[SevenNet-l3i5 (machine-learned potential)] orthorhombic B4Mo3 (Immm, No. 71): frequency of the lowest Γ-point optical mode (negative values denote imaginary frequencies) = 73.67 cm⁻¹
[MACE-MPA-0 (machine-learned potential)] monoclinic ClN2Sr2 (C2/c, No. 15), ε_biax = -2% in the (001) plane: frequency of the lowest Γ-point optical mode (negative values denote imaginary frequencies) = 81.21 cm⁻¹
[r2SCAN meta-GGA] MoCo2 (Immm): frequency of the lowest Γ-point optical mode (negative values denote imaginary frequencies) = 156.2 cm⁻¹
[r2SCAN meta-GGA] monoclinic Co2NiP6Si3 (C2, No. 5): frequency of the lowest Γ-point optical mode (negative values denote imaginary frequencies) = 70.72 cm⁻¹
[DFT (PBEsol)] tetragonal Hf2IrTa (P4/mmm, No. 123): frequency of the lowest Γ-point optical mode (negative values denote imaginary frequencies) = 104.3 cm⁻¹
[DFT (PBEsol)] orthorhombic NbPdWZr (Immm, No. 71), uniaxial [010] strain of -2%: frequency of the lowest Γ-point optical mode (negative values denote imaginary frequencies) = 60.83 cm⁻¹
[r2SCAN meta-GGA] monoclinic ordered Cd0.25Zn0.5Hg0.25Se0.25Te0.75 (Cm, No. 8): frequency of the lowest Γ-point optical mode (negative values denote imaginary frequencies) = 22.97 cm⁻¹
[r2SCAN meta-GGA] CsO3 (P21) (remark: doubtful: differences from other cells or methods may come from unequal k-meshes, smearings or other settings): frequency of the lowest Γ-point optical mode (negative values denote imaginary frequencies) = 30.43 cm⁻¹
[HSEsol] cubic CrMnNb2 (Fm-3m, No. 225) (remark: doubtful: a missing or small moment may come from starting with too little spin, or none): frequency of the lowest Γ-point optical mode (negative values denote imaginary frequencies) = 246.6 cm⁻¹
[DFT (PBEsol)] LaBi2O4Br (P4/mmm): frequency of the lowest Γ-point optical mode (negative values denote imaginary frequencies) = 53.00 cm⁻¹, mean phonon thermal conductivity κph at a temperature of 300 K = 5.649 W m-1 K-1, κL perpendicular to c at 300 K = 7.928 W m-1 K-1, mean phonon thermal conductivity κph at 300 K, excluding phonon-isotope scattering = 5.665 W m-1 K-1
[BEEF-vdW] cubic GaIrRhSc (F-43m, No. 216): frequency of the lowest Γ-point optical mode (negative values denote imaginary frequencies) = 152.9 cm⁻¹
[r2SCAN meta-GGA] monoclinic InRb2SbTe4 (P2/m, No. 10): frequency of the lowest Γ-point optical mode (negative values denote imaginary frequencies) = 37.78 cm⁻¹